Calculated properties

Calculations on Au2HfTe3 (space group C2/m, No. 12) with HSE06 + SOC yield a Seebeck coefficient S of the undoped material at 600 K of -58 μV K⁻¹ and a Seebeck coefficient S of the undoped material at 900 K of -53 μV K⁻¹.
Calculations on Ti2FeCo3 (space group R-3m, No. 166) with r2SCAN meta-GGA yield a bulk modulus K of 164 GPa.